Calculations on a film with its surfaces parallel to the (100) planes of silica (around 8 Å in thickness) with HSE06 yield a computed energy band gap of 7.4 eV. Calculations on Sn$_{2}$SeS$_{3}$ [#164] with LDA yield a computed energy band gap of 0.8 eV. Calculations on In$_{10}$SbP$_{3}$As$_{6}$ [#1] with B3LYP yield a computed energy band gap of 1.0 eV. Calculations on nadorite (PbSbO$_{2}$Cl) with HSE06 yield a computed energy band gap of 2.9 eV.